Within r2SCAN+rVV10, a surface Zn atom (bonded to 4 O; 1.3 Å below the adsorbate-free surface's top heavy atom) beside intact adsorbed H2S on hydroxylated wurtzite ZnO(0001), with 5.6 bridging OH per nm² (coverage 0.92 per nm²) (remark: the slab has an unscreened polarization field; at best metastable, as a reacted form is lower; a bond of the surface opens) is found to have a minimum bond distance r_min(Zn–O) of 1.97 Å and a largest bonded Zn–O distance of 2.09 Å.